First-principles data

Compound & Space group & System & Functional & Bulk modulus B$_0$ [GPa] & experiment \\
\hline
TiGeO$_4$ & I-4, no. 82 & - & r2SCAN & 11 & - \\
C$_2$H$_6$P$_{10}$S$_2$ & P-1, no. 2 & - & rVV10 & 29 & - \\
NbRu$_2$Fe & P4/mmm, no. 123 & - & PBEsol & 244 & - \\
CsPCl6 & F-43m & - & PET-OMat-S (machine-learned potential) & 5 & - \\
Co$_2$AlGa$_2$ & P-3m1, no. 164 & on the lattice of Co2AlSi2 & HSE06 & 248 & - \\
CaCu$_6$Ge$_2$ & P4/mmm, no. 123 & - & PBEsol & 107 & - \\
TaSn$_2$ & P6$_4$22, no. 181 & - & r2SCAN & 128 & - \\
Sc$_4$P$_3$Bi & Pm-3m, no. 221 & - & r2SCAN & 89 & - \\
Mg$_2$ScPt$_9$ & R-3m, no. 166 & - & MACE-MPA-0 (machine-learned potential) & 173 & - \\
Y$_2$Si$_2$Se$_7$ & C2/m, no. 12 & - & MACE-MPA-0 (machine-learned potential) & 34 & - \\
Mg$_4$CoCu$_3$ & P4/mmm, no. 123 & - & HSE06 & 65 & - \\
Ca$_2$ZnWO$_6$ & R3, no. 146 & - & MACE-MPA-0 (machine-learned potential) & 107 & - \\
Hf4Mo & C2/m & - & PET-OMAD-S (machine-learned potential) & 99 & - \\
MgIr$_8$ & I4/mmm, no. 139 & - & MACE-MPA-0 (machine-learned potential) & 340 & - \\
CS2 & Pa-3 & - & rev-vdW-DF2 & 7 & - \\
Mg2GdAu & I4/mmm & - & r2SCAN & 65 & - \\
Mg$_2$MnAs$_2$O$_8$ & P-1, no. 2 & - & PET-OMat-S (machine-learned potential) & 69 & - \\
Ag$_3$In$_2$ & P-3m1, no. 164 & - & PET-OMat-S (machine-learned potential) & 66 & - \\
LiNiO$_6$I & P312, no. 149 & - & LDA+U & 90 & - \\
MgAu$_2$CoC & P4/mmm, no. 123 & - & SevenNet-l3i5 (machine-learned potential) & 197 & - \\
PbSrPBr & R3m, no. 160 & - & PET-OMat-S (machine-learned potential) & 20 & - \\
MoCr$_2$AlC$_2$ & P6$_3$/mmc, no. 194 & - & PET-OMat-S (machine-learned potential) & 177 & - \\
LaCsSe$_2$ & R-3m, no. 166 & - & r2SCAN & 34 & - \\
Ti$_2$Pt$_3$ & Cmcm, no. 63 & - & PET-OMat-S (machine-learned potential) & 185 & - \\
Sr2Mg2ZnIn3Si4 & Cm & - & r2SCAN & 47 & - \\
Cd3Se2Te & P-3m1 & - & r2SCAN+rVV10 & 67 & - \\
TaTiSi$_2$ & R-3m, no. 166 & - & PET-MAD-S 1.6 (machine-learned potential) & 139 & - \\
Ti$_2$RuNi$_2$Ga$_5$ & P4/mmm, no. 123 & - & PBEsol & 152 & - \\
CdMnSi & P4/nmm, no. 129 & on the lattice of MgMnSi & r2SCAN & 63 & - \\
PbBi$_2$S$_4$ & R-3m, no. 166 & - & r2SCAN+rVV10 & 39 & PbBi2S4 (galenobismutite, Pnma): bulk modulus = 43.9 GPa (single crystal, single-crystal X-ray diffraction) \\
Li$_2$Ta$_2$Se$_3$S & P3m1, no. 156 & - & PET-OMAD-S (machine-learned potential) & 74 & - \\
MoCo$_3$Si$_5$ & I-4m2, no. 119 & - & PET-OMat-S (machine-learned potential) & 166 & - \\